First-principles data

InZnAsSe (No. 160), +4.5% biaxial strain in the (0001) plane by HSE06 -> calculated energy band gap 0.89 eV
CuRuSc2 (No. 225) by r2SCAN -> mean atomic volume 16.6 Å³ per atom
CaNi2Sb2 (I4/mmm) by WC (remark: doubtful: it includes the strain energy of another functional's geometry) -> formation enthalpy -0.51 eV per atom
Al5As4Bi (I-4) by PBEsol -> Debye temperature Θ_D from the average sound velocity 324.7 K
GaMnCuS3 (No. 1), spins 90° spiral by WC -> magnetic moment per atom 0.00 μ_B/atom
WSrF6 (No. 225), started as I4/m by vdW-DF-cx -> mean atomic volume 21.0 Å³ per atom
ScLuO3 (R-3c) by PBEsol -> formation enthalpy -3.39 eV per atom
InGeS3 (No. 12), at 0.5 GPa by mBJ (remark: doubtful) -> hole eff. mass (directional harmonic avg.) 1.109 m₀
Al5InP5Sb (No. 8) by r2SCAN -> a 13.27 Å, cell parameter along the b axis 3.998 Å, lattice parameter c 11.32 Å, crystal density 3.219 g/cm3, mean nearest-neighbour distance 2.401 Å, conventional-cell β 115.3 deg
Ti4InPbN2 (P-6m2), -2.4% biaxial strain in the (0001) plane by PBEsol -> mean atomic volume 14.2 Å³ per atom
AgRbSiCl6 (No. 149) by PBEsol -> formation enthalpy -1.17 eV per atom
Ir6WMoGe8 (No. 146) by PBEsol -> calculated energy band gap 0.00 eV